First-principles data

## LiLa(CN2)2 (space group #11)
HSE06 results
calculated bandgap energy: 4.3 eV

## CuHg2BS4 (space group #82)
DD-r²SCANH with spin-orbit coupling results
calculated bandgap energy: 1.1 eV

## Nb7Si8PO32 (space group Fmm2)
HSE06 results
calculated bandgap energy: 0.2 eV

## Sr4Se3 (space group #166)
r²SCAN+rVV10 results
calculated bandgap energy: 0.0 eV

## Er2CuAl (space group P4/mmm)
r²SCAN+rVV10 results
remark: 4f levels left out
calculated bandgap energy: 0.0 eV

## sodium lutetium sulfide (NaLuS2) (space group #166)
HSE06 results
calculated bandgap energy: 3.2 eV

## Sr5CdNb36O96 (space group #5)
HSE06 results
calculated bandgap energy: 3.4 eV

## aluminum monosulfide (AlS) (space group #166)
HSE06 results
calculated bandgap energy: 2.5 eV